At the r2SCAN+U+rVV10 level, KCrVCl6 (P-31c) shows an absolute value of eQV_zz/h at the chromium nucleus of 1.17 MHz, a maximum chromium nuclear quadrupole resonance (NQR) frequency of 0.587 MHz, a V-site Vzz of 0.55 ×10²¹ V/m², a η of the EFG at V of 0.00, an absolute value of eQV_zz/h at the vanadium nucleus of 0.692 MHz and a maximum vanadium nuclear quadrupole resonance (NQR) frequency of 0.148 MHz.
At the r²SCAN level, tetragonal Zr₂Pd₃Cu (P4mm, tetragonal) shows a mean imaginary dielectric constant ε₂ due to interband transitions at wavelengths of 800 to 2500 nm of 22.
At the r²SCAN level, orthorhombic WPd₅Pt₆ (Immm, orthorhombic) shows a nearest-neighbour Pd–Pt distance of 2.71 Å, a nearest-neighbour W–Pt distance of 2.72 Å and a NN Pd–Pd separation of 2.75 Å.
According to r²SCAN, tetragonal Mg₃PdPt₂ (P4/mmm, tetragonal) has a real part of the dielectric function at 633 nm of -10 and an Im(ε) at 633 nm of 14.
At the r²SCAN level, tetragonal MgAg₆Ge (P4/mmm, tetragonal) shows an absorption cross section per unit volume of a small sphere in water from 400 to 700 nm of 23 μm²/μm³ and an absorption cross section per unit volume of a small sphere in water from 700 to 1350 nm of 2.4 μm²/μm³.
At the r²SCAN level, Sc2SnS4 (Cmcm) shows an average volume per atom of 21.5 Å³/atom.
At the r²SCAN level, hexagonal HfFe₆Ge₆ (P6/mmm, hexagonal) shows a mean imaginary dielectric constant ε₂ due to interband transitions at wavelengths of 800 to 2500 nm of 43.
According to r²SCAN, YbPdSn2 (Cmcm) has a mean imaginary dielectric constant ε₂ due to interband transitions at wavelengths of 800 to 2500 nm of 37.
At the r2SCAN+rVV10 shifted to the HSE06 gap level, tetragonal Cu₂CrS₄ (P4̄2m, tetragonal) shows a refractive index n (λ → ∞) of 2.95, an ε_inf of 8.68, a n at 589 nm of 3.87, a birefringence Δn at long wavelengths of 0.326, a double refraction for 589 nm light of 1.137 and a photon energy hν at the 1 per micron onset of direct absorption of 1.71 eV.
At the r²SCAN level, orthorhombic CaCu₆Al₅ (Fddd, orthorhombic) shows an average volume per atom of 14.4 Å³/atom.
At the r2SCAN+rVV10 shifted to the HSE06 gap level, triclinic C₁₄H₁₄N₂O₂S₂ (P1̄, triclinic) shows a refractive index n (λ → ∞) of 1.79, an ε_inf of 3.19, a n at 589 nm of 1.84, a birefringence Δn at long wavelengths of 0.211, a double refraction for 589 nm light of 0.228 and a reciprocal dispersive power of 21.
At the r²SCAN level, Mg4Au3As (R-3m) shows a PDOS(EF) of gold 5d orbitals per eV per atom of Au of 0.042, a PDOS(EF) of arsenic 4s orbitals per eV per atom of As of 0.028 and a PDOS(EF) of arsenic 4p orbitals per eV per atom of As of 0.34.
At the r²SCAN level, La3Ag2Sn (Cmmm) shows a formation energy per atom of -0.46 eV atom⁻¹.
According to r²SCAN, Sr2ErCu2GaO7 (Ima2) has a m*_DOS (electrons) of 2.1 m_e, a conduction band effective density of states Nc at room temperature of 7.7e+19 cm⁻³, a ΔE to next CB (same spin) of 0.00 eV, a mh of 0.59 m_e, a DOS effective mass m*_DOS (holes) of 2.3 m_e and an effective density of states for holes at room temperature of 8.9e+19 cm⁻³.
At the r²SCAN level, KNaAl2O(AsO4)2 (Pnma) shows a per-atom electron population of the occupied K(3p) states of 6.0, a potassium 3p band centre (filled states only, valence band top at zero) of -10.70 eV, a per-atom electron population of the occupied Al(3p) states of 0.7, an aluminum 3p band centre (filled states only, valence band top at zero) of -4.12 eV, a per-atom electron population of the occupied As(4s) states of 0.5 and an arsenic 4s band centre (filled states only, valence band top at zero) of -8.54 eV.
At the r2SCAN+rVV10 level, CsPdS (C2/m) shows an absorption cross section per unit volume of a small sphere in water from 400 to 700 nm of 12 μm²/μm³ and an absorption cross section per unit volume of a small sphere in water from 700 to 1350 nm of 7.7 μm²/μm³.